Simulation summary

2H-MoS2, defect pair of a hydrogen interstitial defect and selenium on the sulfur site, 2H polytype, at the measured lattice, charge -1, atom: Mo with 5 S at 2.40 Å and 1 Se at 2.53 Å, 2.5 Å from the defect
functional: PBEsol ΔSCF on r2SCAN geometries
remark: such values missed their lab check, which had only other elements
binding-energy shift of the Mo 3d photoemission peak from its position in the defect-free material: -0.28 eV

Mo(110)/amorphous SiO2/Mo(110) with an excess of 1.8 O atoms nm⁻², Mo atom (bonded to 1 F at 2.14 Å and 9 Mo at 2.64 to 3.15 Å; bonded to the added F; in the electrode's outer plane) at interstitial F (1.7 Å into the amorphous SiO2 from the electrode's outer plane) in a stack
functional: LAK ΔSCF on r2SCAN geometries
remark: atoms' shifts narrowly missed their lab check; one small model of the interface; the stack has a lower, rebuilt form
EB(Mo 3d, with defect) − EB(Mo 3d, same atom without defect): 0.26 eV

Mo(110)/amorphous Al2O3/Mo(110) with an excess of 6.2 O atoms nm⁻², Mo atom (bonded to 1 O at 2.10 Å, 1 C at 2.28 Å and 8 Mo at 2.61 to 3.26 Å; bonded to the added C; in the electrode's outer plane) at C on O's site (0.9 Å outside the electrode's outer plane) in a stack
functional: PBEsol ΔSCF on r2SCAN geometries
remark: atoms' shifts narrowly missed their lab check; one small model of the interface; the stack has a lower, rebuilt form; includes a wider rearrangement of the stack; atoms move off their sites
EB(Mo 3d, with defect) − EB(Mo 3d, same atom without defect): -0.39 eV
initial-state term of ΔEB(Mo 3d) relative to the same atom in the defect-free model: -0.39 eV
core-hole screening contribution to the Mo 3d shift with respect to the same atom in the absence of the defect: 0.00 eV